Simulation summary

When MgZn₃TeS₃ [P3m1, No. 156] is calculated with HSE06 hybrid DFT, the calculated minimum direct energy gap is 1.33 eV and the calculated Eg^SOC is 1.01 eV.